Calculated properties

At the PBE0 level, a defect pair of In at the Hf position and Zr at the Hf position (In_Hf–Zr_Hf) in monoclinic HfO2 shows a (+/0) level relative to the valence band maximum of 0.69 eV and a (0/-) level relative to the valence band maximum of 0.94 eV.

At the r2SCAN+rVV10 with HSE06 band edges level, the H interstitial (H_i) in HgCd3Te4 (P-4m2, #115) (in the growth that favours it most) (remark: further charges may be stable) shows an energy of defect formation with the Fermi level at the gap centre of 1.50 eV.

According to r2SCAN+rVV10, a (110)-oriented MgHg3Te4 surface (Pmn21, #31) (HgTe termination above HgTe, HgTe and MgTe) has a half the trace of the surface stress tensor (tensile positive) of 0.2 N/m.

According to r²SCAN, a substitutionally disordered alloy of Ir0.267Co0.733Al (Pm-3m, #221) has a mean abs. μ_spin in Co spheres of 0.68 μ_B and a mean abs. μ_spin in Ir spheres of 0.06 μ_B.

According to r2SCAN+rVV10, the (110) surface of anti-Ruddlesden-Popper Ca4Sb2O (I4/mmm) (ending in half a plane of Ca over Ca2Sb2O) has an E_surf of 0.9 J m⁻².

According to r2SCAN with HSE06 band edges, the H interstitial (H_i) in SrC2O2N2 (R3c, #161) has a (+/-) level relative to the valence band maximum of 3.37 eV and a (+/-) level's depth below the conduction band minimum of 2.01 eV.

At the HSE06 level, a defect pair of Ca at the Zr position and Mg at the Zr position (Ca_Zr–Mg_Zr) in m-ZrO2 (remark: the host may rearrange around Ca_Zr–Mg_Zr(0); the host may rearrange around Ca_Zr(0)) shows a pairing energy (Ca_Zr^0 + Mg_Zr^0 -> (Ca_Zr-Mg_Zr)^0, isolated defects minus complex) of 0.85 eV.

At the r²SCAN level, CrNiP (Pnma, #62) shows an enthalpy of formation of -0.6 eV per atom.